First-principles data

GGA-PBE predicts that PtNi₅ (space group #10) (+1.5% uniaxial deformation along [010]) has a volume of 12 Å³/atom.
GGA-PBEsol predicts that a 2D form of ZrSnN₂Cl₂ (+1% in-plane biaxial strain) has a mean distance to the nearest neighbour of 2.313 Å, a height between the outermost atoms of 6.365 Å, a shortest distance from N to its first shell of neighbours of 2.102 Å and a longest distance from N to its first shell of neighbours of 2.286 Å.
PET-OMAD-S (machine-learned potential) predicts that ZrTa₅C₆ (space group #10) (-2% isotropic strain within the (001) plane) has a volume of 11 Å³/atom.
PET-MAD-S 1.6+D3(BJ) (machine-learned potential) gives ordered Ge₀.₇₅Si₀.₂₅O₂ (space group #10) (-1% isotropic strain within the (100) plane) an energy relative to the unstrained cell of 2.492 meV/atom and a mean in-plane stress, positive in tension of -4.519 GPa.